DFT results

Cu3Na3P2Se8 (space group P1, triclinic) was studied in HSEsol, where its computed bandgap equals 1.99 eV.
A (110)-oriented slab of Pt5Co (slab thickness ca. 8 Å, Miller indices {100} in the underlying cubic lattice, Ir substitution at the outermost Co positions) was studied in DFT-r2SCAN, where its computed bandgap equals 0.00 eV.
Within r2SCAN+SOC, a neutral vanadium-on-Nb antisite defect in WVNb2 (space group P4/mmm, tetragonal) (32-atom supercell, referenced to the pure elements) (remark: not the ground state; doubtful: it includes the strain energy of another functional's geometry) is found to have a formation energy of 0.15 eV.
A neutral S-on-Mo antisite (next to 2 S, 2 Se and 2 Te) in Mo4SSe3Te4 (space group P1) (24-atom cell, from the pure elements) was studied in vdW-DF3-opt1 (remark: doubtful: it includes the strain energy of another functional's geometry), where its formation energy equals 3.73 eV.
CrCa3N3(001) surface (space group Cmcm, orthorhombic) (5.0 Å thick layer) was studied in DFT-HSE06, where its valence band maximum below the vacuum level equals 3.48 eV.
Neutral interstitial P (P(i)) in CuGe2P3 (space group Imm2, orthorhombic) (30-atom supercell) was studied in DFT (LDA), where its N(E) within ~0.4 eV of EF equals 0.151 states/eV per atom.
Within AM05, a neutral Ti vacancy (VTi) in TiTe (space group I4_1md, tetragonal) (Te-rich case, periodic cell with 36 atoms) (remark: doubtful: it includes the strain energy of another functional's geometry) is found to have a formation energy of 0.06 eV.
Within DFT-HSE06, the (110) surface of Pd2InAl (space group P4/mmm) (8.6 Å film) is found to have a computed bandgap of 0.00 eV.
Within HISS, NiMn2O8 (space group P-3, trigonal) is found to have a total magnetic moment per atom of 0.18 μ_B/atom.
Within Stillinger-Weber (force field), Zn3Hg2S3Te2 (space group Cm, monoclinic) is found to have an elastic-constant Debye temperature TD of 235.2 K.
Within DFT-HSE06, TlAgI2(100) surface (space group I4/mcm, tetragonal) (8.2 Å thick layer) is found to have a nearest-neighbor distance averaged over all atoms of 3.048 Å, a separation of the film's two opposite outermost atomic planes of 7.249 Å and a separation of the closest pair of atoms of 2.828 Å.
A sheet of CoSeBr (space group Pmmn) (1 layer) was studied in rVV10, where its computed bandgap equals 0.00 eV.
Within DFT-r2SCAN, alpha-UNa2O4(100) surface (8.5 Å thick layer) is found to have a surface formation energy of 0.59 J/m².
Within BEEF-vdW, a neutral N interstitial in BaAuZnIn (space group R3m) (32-atom cell) is found to have a N(E) within ~0.4 eV of EF of 0.557 states/eV per atom.
Within TM, IrRuMgGe (space group F-43m, cubic) is found to have a N(E) within ~0.4 eV of EF of 0.434 states/eV per atom.
Within HSE12s, MnFeGe (space group Pmmn) is found to have a total magnetic moment per atom of 2.28 μ_B/atom.
Within DFT-PBEsol, Mg2ZnAl3Sb3Te3 (space group Cm) is found to have an average electron effective mass of 0.10 m_e.
Within DFT-PBEsol, Ir at the Mg position (IrMg) in MgC2 (space group P4_2/mnm, tetragonal) (site fraction 1/16) (remark: doubtful: the result may have an error that comes from the set-up or the analysis) is found to have a largest single-site spin moment (m_max) of 0.537 μB.
The (001) surface of Sc5TiIn6 (space group Immm) (6.6 Å film) was studied in DFT-r2SCAN, where its nearest-neighbor distance averaged over all atoms equals 3.093 Å, its separation of the film's two opposite outermost atomic planes equals 4.563 Å and its separation of the closest pair of atoms equals 3.057 Å.
ScTaO4 (space group P21/c) was studied in DFT-r2SCAN, where its a equals 5.718 Å, its lattice constant b equals 4.785 Å and its c equals 5.687 Å.
A neutral Ru-on-La antisite defect (RuLa) (3-fold site) in RuLa2Ca (space group C2/m, monoclinic) (24-atom supercell, referenced to the pure elements) was studied in DFT-HSE06 (remark: doubtful: it includes the strain energy of another functional's geometry), where its formation energy equals 2.15 eV.
A neutral Li-on-Sb antisite defect (LiSb) in Rb2Li4SbBi (space group Pmm2, orthorhombic) (32-atom supercell) was studied in DFT-PBEsol (remark: doubtful: the moment doesn't fit the electron count, so bands are partly filled on this k-mesh), where its total spin moment ms of the cell equals 1.751 μB and its largest single-site spin moment (m_max) equals 0.033 μB.
Ag at the Hf position (AgHf) in CoHfSi (space group Pnma, orthorhombic) (site fraction 1/8) was studied in r2SCAN+SOC, where its N(E) within ~0.4 eV of EF equals 0.642 states/eV per atom.
BeMg7C16 (space group Immm, orthorhombic) (middle pair) was studied in DFT-r2SCAN, where its pair interaction energy (negative = attractive) equals -0.280 eV.